{"formula": "corundum (alumina)", "case": "Al-site Ca (Ca_Al), charge +1, spin 1, about C1 symmetry, nucleus: Al with 6 O at 1.80 to 2.05 Å, 2.0 Å from the atom with the most spin, mean of 2 alike", "xc": "r2SCAN on HSE06 geometries", "remark": "the isotropic part lacks core polarization", "a_iso(²⁷Al) [MHz]": -6.53, "²⁷Al dipolar hyperfine coupling b (A_∥ = a_iso + 2b) [MHz]": -0.30}
{"formula": "aluminum nitride", "case": "Al-site Ca (Ca_Al), charge 0, spin 1/2, about Cs symmetry, nucleus: Al with 4 N at 1.87 to 1.90 Å, 4.53 Å from the atom with the most spin, mean of 2 alike", "xc": "r2SCAN on HSE06 geometries", "remark": "the isotropic part lacks core polarization", "a_iso(²⁷Al) [MHz]": 1.76, "²⁷Al dipolar hyperfine coupling b (A_∥ = a_iso + 2b) [MHz]": 1.73}